Compound	System	Theory	Remark	Integrated IR intensity of a single line as high as the loss peak, per cell [km/mol]
amorphous SiO2 with 4.1 OH per nm²	loss peak (mostly the rock of CH2 bonded to C and N) in the infrared difference spectrum (after less before, reacting groups only, field normal to the surface, 20 cm-1 line width) of the step O-H* + O-Hf(NEtMe)3* → (O)2Hf(NEtMe)2* + HNEtMe (earlier: Hf(NEtMe)4 binds at O-H and loses NEtMe as HNEtMe), 1.5 nm² cell	r2SCAN+rVV10	not checked against measurements; one small patch, and a learned potential made the glass; the product may have lower forms	10
β-Si3N4(0001) with 6.0 NH2 and 6.0 NH per nm²	loss peak (mostly the N-H stretch of weakly hydrogen-bonded NH bonded to two Si) in the infrared difference spectrum (after less before, reacting groups only, field normal to the surface, 20 cm-1 line width) of the step N-H* + Si(nPr)Cl3 → N-Si(nPr)Cl2* + HCl, 1.5 nm² cell	r2SCAN+rVV10	not checked against measurements; the product may have lower forms	22
H-terminated Si(110) (apart from the reaction site)	loss peak (mostly the symmetric Si-H stretch of SiH3 bonded to Si) in the infrared difference spectrum (after less before, reacting groups only, field normal to the surface, 20 cm-1 line width) of the step Si2H5* → SiH* + SiH4(g) (at two bonded surface atoms (Si-Si2H5 and Si-H)), 1.3 nm² cell	r2SCAN+rVV10	not checked against measurements; this method's intensities are noisy on Si and Ge, and weak ones by twofold or more; the product may have lower forms	54
hydroxylated m-HfO2(-111) (2.3 terminal OH and 2.3 μ-OH per nm²)	loss peak (mostly the O-H stretch of hydrogen-bonded OH bonded to two Hf) in the infrared difference spectrum (after less before, reacting groups only, field normal to the surface, 20 cm-1 line width) of the step OH* + CF3COOH → O2CCF3* + H2O, 1.3 nm² cell	r2SCAN+rVV10	not checked against measurements; the product may have lower forms	38
hydroxylated α-Al2O3(0001), with 15.3 bridging OH per nm²	loss peak (mostly the O-H stretch of OH bonded to two Al; the lower in wavenumber of 2 such) in the infrared difference spectrum (after less before, reacting groups only, field normal to the surface, 20 cm-1 line width) of the step O-H* + MoOCl4 → O-MoOCl3* + HCl, 1.4 nm² cell	r2SCAN+rVV10	not checked against measurements; the product may have lower forms	32
AlN(10-10) surface with each top-layer Al capped by one NH2 and each top-layer N by one H	loss peak (mostly the N-H stretch of weakly hydrogen-bonded NH bonded to three Al) in the infrared difference spectrum (after less before, reacting groups only, field normal to the surface, 20 cm-1 line width) of the step N-H* + MoO2Cl2 → N-MoO2Cl* + HCl, 0.9 nm² cell	r2SCAN+rVV10	not checked against measurements; the product may have lower forms	18